| formula | system | functional | remark | shift of the electron barrier (doped less clean) [eV] |
|---|---|---|---|---|
| substitutional Se on the Ge site at the PdGe(001)/Ge(111) interface | impurity sheet density 1.2×10¹⁴ cm⁻² | r2SCAN | an idealized interface; this method failed its lab check | 0.05 |
| Ga in place of Si at the interface of CoSi2(001) on Si(001), with half a plane of Co | 1.69×10¹⁴ per cm² | r2SCAN | an idealized interface; this method failed its lab check | 0.05 |
| Ga in place of Ge at the interface of TiGe2(010) on Ge(001) | 1.24×10¹⁴ per cm² | HSE06 | an idealized interface; the same calculation in r2SCAN failed its lab check | 0.10 |
| substitutional Sb on the Si site at the PdSi(001)/Si(111) interface | impurity sheet density 0.65×10¹⁴ cm⁻² | r2SCAN | an idealized interface; this method failed its lab check | -0.03 |